DFT-r2SCAN predicts that Ti$_{4}$CuZn$_{3}$ in P4/mmm has a plasma frequency of 4.50 eV, a rms Fermi velocity of 4.65 ×10⁵ m/s, a resistivity times mean free path of 11.8 ×10⁻¹⁶ Ω m², a lowest plasma frequency of 3.65 eV, a highest plasma frequency of 4.88 eV and a resistivity times mean free path along best axis of 9.62 ×10⁻¹⁶ Ω m². DFT-r2SCAN gives Ni$_{2}$ZnGa$_{4}$ in R$\bar{3}$m an electrons per atom (filled shells, Ga 4p) of 2.2 and a band centre from the Fermi level (filled shells, Ga 4p) of -3.61 eV. DFT-r2SCAN predicts that BaLaAuSi$_{3}$ in Fmmm has a quadrupole coupling size (La) of 8.09 MHz and a highest NQR line (La) of 1.73 MHz. r2SCAN+rVV10 predicts that CsYb$_{3}$Se$_{4}$ in P6$_{3}$/mmc has a net magnetic moment of 0.1 μB per atom. DFT-r2SCAN predicts that MgCu$_{6}$Al$_{8}$ in R$\bar{3}$ has a shear modulus of 64.4 GPa, a Young's modulus of 162 GPa, a Poisson ratio of 0.26, a density of 4.65 g/cm³, a hydrostatic bulk modulus of 110 GPa and a universal anisotropy index of 0.65. DFT-HSE06 gives Li$_{3}$Fe$_{2}$O$_{6}$ in C2/m a sizes of the largest moments within atomic spheres (Fe) of 3.07 μB. r2SCAN+rVV10 predicts that Cs$_{4}$As$_{2}$S$_{5}$ in Cm has an electron mass (along b) of 0.93 m_e, an electron mass (at 13° from [101]) of 1.1 m_e and an electron mass (along [10−1]) of 2.4 m_e. r2SCAN+rVV10 shifted to the HSE06 gap gives C$_{7}$H$_{2}$BrCl$_{2}$N in P2$_{1}$/c an onset of direct absorption at 1 per μm of 4.24 eV, a theoretical onset above band gap of 0.00 eV, an onset of direct absorption at 10 per μm of 4.26 eV, a direct absorption at 589 nm of 0.00 per μm and an efficiency of an ideal solar cell 0.5 μm thick by direct absorption of 0.0 %. r2SCAN + SOC predicts that NaRa$_{4}$B$_{3}$N$_{6}$ in Im$\bar{3}$m has a valence spin splitting of 0.00 meV, a valence spin splitting coefficient α of 0.00 eV Å, a conduction spin splitting of 0.00 meV and a conduction spin splitting coefficient α of 0.00 eV Å. DFT-r2SCAN gives VPd$_{3}$Au$_{2}$ in Cmmm a bulk modulus of 168 GPa. r2SCAN+rVV10 predicts that AgAu$_{2}$F$_{8}$ in P$\bar{1}$ has a bulk over shear modulus of 3.77, a longitudinal sound speed of 2.68 km/s, a transverse sound speed of 1.19 km/s, a mean sound speed of 1.34 km/s, a Debye temperature of 165 K and a minimum lattice thermal conductivity of 0.48 W/(m K). DFT-r2SCAN gives MnNi$_{14}$Ir in Amm2 a net magnetic moment of 0.9 μB per atom. DFT-r2SCAN predicts that SrBe$_{13}$ in Fm$\bar{3}$c has an absorption of a small sphere in water (400 to 700 nm) of 17 μm²/μm³ and an absorption of a small sphere in water (700 to 1350 nm) of 4.2 μm²/μm³. DFT-r2SCAN predicts that ScZrPd3 in C2/m has an electrons per atom (filled shells, Sc 3d) of 1.7, a band centre from the Fermi level (filled shells, Sc 3d) of -2.40 eV, an electrons per atom (filled shells, Zr 4d) of 2.9, a band centre from the Fermi level (filled shells, Zr 4d) of -2.67 eV, an electrons per atom (filled shells, Pd 4d) of 9.2 and a band centre from the Fermi level (filled shells, Pd 4d) of -3.50 eV. DFT-r2SCAN gives MgRhSi$_{2}$ in Cmcm an absorption of a small sphere in water (400 to 700 nm) of 12 μm²/μm³ and an absorption of a small sphere in water (700 to 1350 nm) of 6.4 μm²/μm³. r2SCAN+rVV10 shifted to the HSE06 gap gives Cu$_{2}$CrSe$_{4}$ in I$\bar{4}$2m a theoretical onset above band gap of 0.29 eV, an onset of direct absorption at 10 per μm of 1.50 eV, a direct absorption at 589 nm of 38 per μm and an efficiency of an ideal solar cell 0.5 μm thick by direct absorption of 22.2 %. DFT-r2SCAN predicts that ZrFe$_{3}$Si$_{2}$ in C2/m has a nearest neighbours (Fe–Si) of 2.24 Å, a nearest neighbours (Fe–Fe) of 2.42 Å and a nearest neighbours (Zr–Si) of 2.82 Å. DFT-r2SCAN gives Pd3Ag in Cmmm an absorption of a small sphere in water (400 to 700 nm) of 20 μm²/μm³ and an absorption of a small sphere in water (700 to 1350 nm) of 4.1 μm²/μm³. r2SCAN+rVV10 gives Ba$_{2}$SrZn$_{2}$P$_{4}$ in C2/m a bulk modulus of 56 GPa. r2SCAN+rVV10 gives C$_{3}$H$_{7}$NS in P2$_{1}$2$_{1}$2$_{1}$ a volume of 10 Å³ per atom. DFT-r2SCAN gives Sr$_{4}$Ga(CN$_{2}$)N$_{3}$ in P2$_{1}$/c a field gradient Vzz (Ga) of 21.5 ×10²¹ V/m², a field gradient's asymmetry (Ga) of 0.13, a quadrupole coupling size (Ga) of 89.0 MHz, a highest NQR line (Ga) of 44.6 MHz, a field gradient Vzz (C) of -3.88 ×10²¹ V/m² and a field gradient's asymmetry (C) of 0.04. DFT-r2SCAN predicts that SrSnSi$_{3}$O$_{9}$ in P$\bar{6}$c2 has an electrons per atom (filled shells, Sn 5s) of 0.6, a band centre from the valence band top (filled shells, Sn 5s) of -6.95 eV, an electrons per atom (filled shells, Sn 5p) of 0.9, a band centre from the valence band top (filled shells, Sn 5p) of -4.28 eV, an electrons per atom (filled shells, Si 3p) of 0.9 and a band centre from the valence band top (filled shells, Si 3p) of -4.29 eV. DFT-r2SCAN gives LaAu$_{11}$Al in C2/m a colour CIELAB (L*) of 84, a colour CIELAB (a*) of -1, a colour CIELAB (b*) of 13 and a colour CIELAB (C*) of 13. r2SCAN+rVV10 predicts that Pb$_{5}$AuCl$_{12}$ in C2/m has a formation energy of -1.2 eV per atom.